First-principles data

compound & case & method & remark & result \\
\hline
bare Cu$_2$O(111) slab & etch step HBr(g) → Br (on 1 Cu) + H (on 1 O) (HBr splitting its H-Br bond, starting over Cu and O), 1.24 nm² surface cell & r2SCAN+rVV10 & not checked against measurements; no saddle was found; the surface is metastable, as it has a lower form & ΔE‡ relative to the initial state of the path 0.00 eV \\
fluorinated α-Al2O3(0001), with 15.3 F per nm² & ligand transfer F* + Si(CH3)3(NMe2) → NMe2* + SiF(CH3)3, which hands NMe2 to a top Al atom (originally bonded to 3 O and 3 F), 1.37 nm² cell & RPBE//r2SCAN+rVV10 & r2SCAN+rVV10 missed its lab check on barriers; a higher saddle may lie on the way; a surface atom is also pulled from its site & barrier height measured from the adsorbed state 1.96 eV; apparent activation barrier relative to the separated reactants 2.28 eV; reverse barrier height referenced to the adsorbed products 0.58 eV \\